Calculated properties

[HSE06 hybrid DFT] ScIn2Al2N5 (space group R3m), R3m order with 40% unlike pairs (remark: doubtful: it includes the strain energy of another functional's geometry): energy relative to the R3m ordering with 20% unlike pairs = -10.33 meV/atom
[PET-OMat-S (machine-learned potential)] Mg2HgZnS4 (space group R3m), R3m order with 40% unlike pairs: energy relative to the R3m ordering with 20% unlike pairs = 1.189 meV/atom
[HSE06 hybrid DFT] Pb4SSe2Te (space group R-3m), R3m order with 40% unlike pairs: energy relative to the R3m ordering with 20% unlike pairs = 0.035 meV/atom